Computed values

We ran r2SCAN+rVV10 on the reaction Cl* + H* → HCl(g) (recombinative desorption) at the two atoms of one dimer (Ge-Cl and Ge-H) on otherwise clean Ge (001)-2×1 surface with +1.5% in-plane lattice strain (cell cross-section 2.64 nm² parallel to the surface) and found that its Cl-H distance at the transition state (a bond that the reaction forms) is 1.38 Å, its Ge-H distance at the transition state (a bond that the reaction breaks) is 2.15 Å, its Ge-Cl distance at the transition state (a bond that the reaction breaks) is 2.69 Å and its lower bound on the transition state's imaginary frequency is 41 cm-1.